Q: What does HSE06-D3(BJ)//r²SCAN+rVV10 give for the reaction Si-H* + Ru(EtCp)2 → Si-Ru(EtCp)* + EtCpH (Ru(EtCp)2 = bis(ethylcyclopentadienyl)ruthenium) on β-Si3N4(0001) (surface groups per nm²: 6.0 Si-H, 6.0 NH) (1.50 nm² periodic slab model) (remark: r2SCAN+rVV10 missed its lab check on barriers)?
A: The energy barrier with respect to the adsorbed state is 2.86 eV and the ETS relative to the separated reactants is 1.93 eV.

Q: What does r²SCAN+rVV10 give for the reaction [C2F3O2]* + HfCl4 → Cl* + [C2F3O2]HfCl3* at a full inhibitor layer of CF3COOH (bound by CF3COOH → C2O2F3* + ½ H2; 6.3 per nm²) on clean (0001) facet of Ru (1.57 nm² periodic slab model) (remark: not checked against measurements; from a constrained structure, not a true saddle; the top may be a constrained point on the way into the layer)?
A: The ETS relative to the separated reactants is 1.54 eV.

Task: estimate the transition-state theory on r²SCAN+rVV10 result for the reaction Hf(NMe2)4 → C8H23HfN4* + H* (by C-H scission; Hf(NMe2)4 = tetrakis(dimethylamido)hafnium) at a full inhibitor layer of aniline (bound by aniline → C6H6N* + ½ H2; 3.0 per nm²) on clean (111) facet of Rh (lateral cell area 0.99 nm², under 10 Pa of gas) (remark: not checked against measurements; a product has no bond to the surface, and might desorb; assumes that the H is carried off; r2SCAN+rVV10's magnetism here may be an artefact; with estimated vibrations).
Answer: log10 of the site-normalized net reaction rate in s⁻¹ at 150 °C, with competing channels neglected -5.2, log10 of the site-normalized net reaction rate in s⁻¹ at 250 °C, with competing channels neglected -5.5 and log10 of the site-normalized net reaction rate in s⁻¹ at 350 °C, with competing channels neglected -5.7

Task: estimate the r²SCAN+rVV10 result for the reaction MoH2(C5H5)* + H2 → MoH3(C5H5)* + H* (with that H on an atom that held the fragment) on amorphous WO3 with 4.1 OH per nm² (a model of tungsten's native oxide), carrying the product of O-H* + MoCp2H2 → O-MoH2(C5H5)* + CpH (1.46 nm² cell) (remark: not checked against measurements; its electronic state is in doubt; one patch of a glass that a learned potential made).
Answer: annealed-surface reaction energy, separated reactants to adsorbed products -0.46 eV

Task: estimate the transition-state theory on rev-vdW-DF2//r²SCAN+rVV10 result for the reaction HfCp(NMe2)3 → Hf(C5H5)(NMe2)2* + NMe2* (opening one of the surface's Si-O bonds; HfCp(NMe2)3 = (cyclopentadienyl)tris(dimethylamido)hafnium) on α-cristobalite SiO2(101) (Si-H coverage 4.9 nm⁻²) (lateral cell area 1.63 nm², under 10 Pa of gas) (remark: this method missed its lab check on sticking probabilities; a lower path may exist; with estimated vibrations).
Answer: log10 of the rate constant from the adsorbed state in s⁻¹ at 250 °C -16.9

Q: What does rev-vdW-DF2//r²SCAN+rVV10 give for the reaction [C4H9S]* + Ru(dmpd)2 → dmpd* + [C4H9S]Ru(dmpd) (Ru(dmpd)2 = bis(2,4-dimethylpentadienyl)ruthenium) at a full inhibitor layer of butanethiol (bound by BuSH → C4H9S* + ½ H2; 6.1 per nm²), less one molecule per cell, on clean (111) facet of Cu (1.48 nm² periodic slab model) (remark: not checked against measurements; an inhibitor lifts off the surface, over an unknown barrier; from a constrained structure, not a true saddle)?
A: The ETS relative to the separated reactants is 4.39 eV and the energy barrier with respect to the adsorbed state is 4.92 eV.

Task: estimate the transition-state theory on r²SCAN+rVV10 (no better than guessing on published processes) result for the initial uptake of tricarbonyl(trimethylenemethane)ruthenium with no inhibitor on bare Cu(110) vs. a-SiO2 (4.1 OH/nm²) (precursor pressure of 10 Pa) (remark: this method missed its lab check on sticking probabilities; first steps on ideal surfaces, not a film's selectivity; one patch of a glass that a learned potential made; the reference surface relaxed to a lower form; the slab has a lower form; this approach missed its lab check on selectivity; uptake on Cu(110) may be too high).
Answer: log10 of the uptake selectivity for Cu(110) over SiO2 (ratio of rates) at 150 °C 7.6

Task: estimate the transition-state theory on optB88-vdW//r²SCAN+rVV10 result for the reaction Hf(NMe2)4 → C8H23HfN4* + H* (by C-H scission, on the surface's metal atoms; Hf(NMe2)4 = tetrakis(dimethylamido)hafnium) at a full inhibitor layer of butanethiol (bound by BuSH → C4H9S* + ½ H2; 5.3 per nm²), less one molecule per cell, on W(110) + (2×1)-O(3-fold hollow) at θ = 1/2 (lateral cell area 1.70 nm², under 10 Pa of gas) (remark: not checked against measurements; a product has no bond to the surface, and might desorb; the reference layer relaxed to a lower form; with estimated vibrations).
Answer: log10(k_rev/s⁻¹) at 250 °C 3.2

Q: What does transition-state theory on rev-vdW-DF2//r²SCAN+rVV10 give for (cyclopentadienyl)trimethoxohafnium adsorbed on distorted cubic TaN(100), bare (lateral cell area 1.54 nm², under 10 Pa of gas) (remark: not checked against measurements; a structure isn't fully relaxed; its electronic state is in doubt; the ideal slab's distortion is peculiar to this cell)?
A: The log10 θeq of the intact molecule at 250 °C, neglecting reactions is 0.0.

Q: What does rev-vdW-DF2//r²SCAN+rVV10 give for the reaction Ru(EtCp)2 → C14H17Ru* + H* (by C-H scission; Ru(EtCp)2 = bis(ethylcyclopentadienyl)ruthenium) on clean TiC(100) surface (1.21 nm² periodic slab model) (remark: r2SCAN+rVV10 missed its lab check on barriers; crowded by its periodic images)?
A: The energy barrier with respect to the adsorbed state is 0.98 eV and the ETS relative to the separated reactants is 0.13 eV.

Q: What does transition-state theory on rev-vdW-DF2//r²SCAN+rVV10 (no better than guessing on published processes) give for the initial uptake of (ethylcyclopentadienyl)(pyrrolyl)ruthenium with no inhibitor on bare Ru(0001) vs. a-TiO2 (4.1 OH/nm²) (precursor pressure of 10 Pa) (remark: this method missed its lab check on sticking probabilities; first steps on ideal surfaces, not a film's selectivity; one patch of a glass that a learned potential made; this approach missed its lab check on selectivity; uptake on Ru(0001) may be too high)?
A: The log10 of the uptake selectivity for Ru(0001) over TiO2 (ratio of rates) at 150 °C is 0.2.

Q: What does transition-state theory on optB88-vdW//r²SCAN+rVV10 give for dicarbonyl(cyclopentadienyl)cobalt adsorbed on TiN(111) with a full monolayer of O at the next-layer N lattice sites and 1/3 ML H bonded to O (lateral cell area 0.93 nm², under 10 Pa of gas) (remark: not checked against measurements)?
A: The log10 θeq of the intact molecule at 250 °C, neglecting reactions is -4.6.

Task: estimate the rev-vdW-DF2//r²SCAN+rVV10 result for the reaction butanal → butanal* (bound by its C and its O, with one of the surface's OH pulled off it and onto the C in the product's settled form) on a-Al2O3 with a surface OH coverage of 7.2 per nm² (1.11 nm² periodic slab model) (remark: not checked against measurements; one patch of a glass that a learned potential made; the slab has a lower form).
Answer: annealed-surface reaction energy, separated reactants to adsorbed products -0.89 eV

Task: estimate the transition-state theory on r²SCAN+rVV10 result for the reaction [C6H5N]H* + Hf(NMe2)4 → [C6H5N]Hf(NMe2)3* + HNMe2 (Hf(NMe2)4 = tetrakis(dimethylamido)hafnium) at a full inhibitor layer of aniline (bound by aniline → C6H6N* + H*; 2.7 per nm²) on bare Pnma-NiSi(010) (b < a, c) (lateral cell area 1.13 nm², under 10 Pa of gas) (remark: not checked against measurements; other bonds change too; the slab has a lower form; with estimated vibrations).
Answer: Arrhenius activation energy for desorption of the gaseous product at 250 °C 0.75 eV, log10 of the frequency factor for desorption of the gaseous product in s⁻¹ at 250 °C 18.5 and log10 k in s⁻¹ for the product desorption step at 250 °C 11.2

Q: What does transition-state theory on optB88-vdW//r²SCAN+rVV10 give for the reaction HfCp(OMe)3 → Hf(OMe)3* + C5H5* (HfCp(OMe)3 = (cyclopentadienyl)trimethoxohafnium) on disordered RuO2 layer on Ru(0001), with 3.8 OH per nm² (a model of ruthenium's native oxide) (lateral cell area 1.57 nm², under 10 Pa of gas) (remark: r2SCAN+rVV10 missed its lab check on sticking probabilities; a lower path may exist; includes a change of the surface's moments; includes a rearrangement of the surface; its electronic state is in doubt; one patch of a glass that a learned potential made; the product can fall back, so it assumes a further step that takes 1 s; with estimated vibrations)?
A: The log10 of the site-normalized net reaction rate in s⁻¹ at 150 °C, with competing channels neglected is -5.9, the log10 of the site-normalized net reaction rate in s⁻¹ at 250 °C, with competing channels neglected is -2.4, the log10 of the site-normalized net reaction rate in s⁻¹ at 350 °C, with competing channels neglected is -1.4 and the log10 of the site-normalized net reaction rate in s⁻¹ at 450 °C, with competing channels neglected is -3.7.

Q: What does r²SCAN+rVV10 give for the reaction MoOCl4 → MoOCl4* (in which the surface's O-H bond parts) on a-HfO2 with a surface OH coverage of 6.7 per nm² (1.19 nm² periodic slab model) (remark: this method missed its lab check on barriers; a structure isn't fully relaxed; includes a rearrangement of the surface; its electronic state is in doubt; one patch of a glass that a learned potential made; other bonds change too)?
A: The energy barrier with respect to the adsorbed state is 1.89 eV.

Task: estimate the r²SCAN+rVV10 result for the reaction Ge-H* + MoCl5 → Ge-MoCl4* + HCl on H/Ge(100)-(2×1) at one H per dimer atom (1.28 nm² periodic slab model) (remark: this method missed its lab check on barriers).
Answer: ETS relative to the separated reactants -0.35 eV

Task: estimate the transition-state theory on HSE06-D3(BJ)//r²SCAN+rVV10 result for the reaction Ge-H* + MoOCl4 → Ge-MoOCl3* + HCl on Si0.5Ge0.5(100)-(2×1), with one H on each dimer atom (1.22 nm² cell, gas at 10 Pa) (remark: not checked against measurements; its electronic state is in doubt; one random arrangement of the alloy; with estimated vibrations).
Answer: Arrhenius activation energy for desorption of the gaseous product at 250 °C 0.15 eV and log10 k in s⁻¹ for the product desorption step at 250 °C 12.5

Task: estimate the ωB97M-V//r²SCAN+rVV10 result for the reaction Zr(NMe2)4 → Zr(NMe2)3* + NMe2* (Zr(NMe2)4 = tetrakis(dimethylamido)zirconium) at a full inhibitor layer of aniline (bound by aniline + OH* → C6H6N* + H2O; 2.3 per nm²), less one molecule per cell, on hydroxylated ZrO2(-111) in the monoclinic phase, with 4.5 bridging OH/nm² (1.33 nm² periodic slab model) (remark: not checked against measurements).
Answer: ETS relative to the separated reactants -1.65 eV, energy barrier with respect to the adsorbed state 0.81 eV and ΔETS, inhibited minus uninhibited surface, each at its best site 0.24 eV

Q: What does transition-state theory on rev-vdW-DF2//r²SCAN+rVV10 give for the reaction Ru(EtCp)* + H2 → RuH* + EtCpH on Ru(EtCp)(NC4H4)-exposed amorphous Ta2O5 (4.7 OH·nm⁻²) carrying O-Ru(EtCp)* from reaction with O-H*, with pyrrole released (lateral cell area 1.27 nm², under 10 Pa of gas) (remark: not checked against measurements; one patch of a glass that a learned potential made; the slab has a lower form)?
A: The Arrhenius activation energy for desorption of the gaseous product at 250 °C is 1.92 eV and the log10 k in s⁻¹ for the product desorption step at 250 °C is 0.3.

Q: What does optB88-vdW//r²SCAN+rVV10 give for Mo(CO)6 adsorbed on clean tungsten-terminated WC(0001) (0.88 nm² periodic slab model) (remark: not checked against measurements)?
A: The adsorption energy for molecular (undissociated) adsorption, negative if favorable is -4.43 eV.

Q: What does r²SCAN+rVV10 give for the reaction Ru(tmm)(CO)3 → C7H5O3Ru* + H* (by C-H scission; Ru(tmm)(CO)3 = tricarbonyl(trimethylenemethane)ruthenium) at a full inhibitor layer of aniline (bound by aniline → aniline*; 1.3 per nm²), less one molecule per cell, on clean (111) facet of Ir (1.59 nm² periodic slab model)?
A: The net Bader charge of the reacting Ir atom at the TS is 0.06 e, the net Bader charge of the reacting C atom at the TS is -0.24 e and the net Bader charge of the reacting H atom at the TS is 0.02 e.

Q: What does transition-state theory on rev-vdW-DF2//r²SCAN+rVV10 (no better than guessing on published processes) give for the initial uptake of tricarbonyl(trimethylenemethane)ruthenium with no inhibitor on uncovered NiAl(110) compared with amorphous SiO2 having an OH density of 4.1 nm⁻² (precursor pressure of 10 Pa) (remark: this method missed its lab check on sticking probabilities; first steps on ideal surfaces, not a film's selectivity; one patch of a glass that a learned potential made; the reference surface relaxed to a lower form; the slab has a lower form; this approach missed its lab check on selectivity; uptake on NiAl(110) may be too high)?
A: The log₁₀ of the uptake selectivity ratio, NiAl(110) over SiO2, at 150 °C is 8.7.

Q: What does transition-state theory on HSE06-D3(BJ)//r²SCAN+rVV10 give for the reaction Mo(PhEt)* + H2 → Mo(H2)* + PhEt (with the co-reactant's H-H bond parted) on AlN(0001), with NH2 on three in four of the top Al atoms and NH3 on the rest, carrying the product of Mo(PhEt)2 → Mo(PhEt)* + PhEt (lateral cell area 1.00 nm², under 10 Pa of gas) (remark: not checked against measurements; a lower path may exist; from a constrained structure, not a true saddle; its electronic state is in doubt; the polar slab has an unscreened field; the precursor's own reaction is doubtful; with estimated vibrations)?
A: The Arrhenius activation energy for reaction from the adsorbed state (250 °C) is 0.59 eV, the log10 of the rate constant from the adsorbed state in s⁻¹ at 250 °C is 6.0 and the log10 of the reaction probability per impingement at T = 250 °C is -10.2.

Task: estimate the r²SCAN+rVV10 result for the reaction C4H9S* + H2O → BuSH + OH* at a full inhibitor layer of butanethiol (bound by BuSH + OH* → C4H9S* + H2O; 5.7 per nm²) on wurtzite CoO(0001) with 5.7 bridging OH per nm² (a model of native cobalt oxide) (1.40 nm² periodic slab model).
Answer: ΔE_ZPE of the transition state with respect to the isolated reactants -0.03 eV

Task: estimate the transition-state theory on rev-vdW-DF2//r²SCAN+rVV10 result for the reaction Si-H* + Hf(NEtMe)4 → Si-Hf(NEtMe)3* + HNEtMe (Hf(NEtMe)4 = tetrakis(ethylmethylamido)hafnium) on (2×1)-reconstructed Si(100) with each dimer capped by one NH2 and one H (NH2 groups all on the same side of the row) (lateral cell area 1.18 nm², under 10 Pa of gas) (remark: this method missed its lab check on sticking probabilities; a lower path may exist; crowded by its periodic images; with estimated vibrations).
Answer: log10 of the rate constant from the adsorbed state in s⁻¹ at 250 °C 3.4

Q: What does optB88-vdW//r²SCAN+rVV10 give for (cyclopentadienyl)indium adsorbed on a full inhibitor layer of butanethiol (bound by BuSH → C4H9S* + ½ H2; 5.9 per nm²) on clean (110) facet of Mo (1.54 nm² periodic slab model) (remark: not checked against measurements)?
A: The adsorption energy for molecular (undissociated) adsorption, negative if favorable is -0.37 eV.

Q: What does rev-vdW-DF2//r²SCAN+rVV10 give for the reaction HfCp(NMe2)3 → Hf(C5H5)(NMe2)2* + NMe2* (HfCp(NMe2)3 = (cyclopentadienyl)tris(dimethylamido)hafnium) on clean (111) facet of Pt (1.07 nm² periodic slab model) (remark: r2SCAN+rVV10 missed its lab check on barriers; crowded by its periodic images; its electronic state is in doubt; other bonds change too; the saddle covers only part of the step; the saddle may be that of another motion)?
A: The energy barrier with respect to the adsorbed state is 0.48 eV and the ETS relative to the separated reactants is -2.10 eV.